Calculated properties

Crystal & Space group & Functional & Lattice constant a [Å] & Lattice constant b [Å] & Lattice constant c [Å] & Density [g/cm³] & Mean distance to the nearest neighbour [Å] & Β of the conventional cell [°] \\
\hline
SrSnSe$_{2}$ & Cm & DFT (r2SCAN) & 6.234 & 6.172 & 6.233 & 5.044 & 2.868 & 90.19 \\